{"compound": "α-cristobalite SiO2", "space_group": "P41212", "system": "Si-site Pt (Pt_Si), site fraction 1/8", "method": "MACE-MPA-0 (machine-learned potential)", "substitution energy [eV]": 9.46}
{"compound": "Zr2Sn2S3Se5", "space_group": "P3m1", "system": "neutral Sn-on-S antisite (site 3 of 3), 36-atom cell, from the pure elements", "method": "r2SCAN", "remark": "doubtful: it includes the strain energy of another functional's geometry", "formation energy [eV]": 4.20}